Calculated properties

According to r²SCAN+rVV10 (VASP, on a learned potential's structure, cutoff ev: 450, mesh ang: 32), the O-doped Cu Σ13(510) grain boundary (configuration 2, interstitial site 2) has a segregation energy per defect of -0.98 eV and a boundary energy of 0.65 J/m².